Calculated properties

| crystal | symmetry | theory | average DOS within approximately ±0.2 eV of the Fermi level [states/eV per atom] |
|---|---|---|---|
| Ni2CuIn3 | Cmmm | optB88-vdW | 0.470 |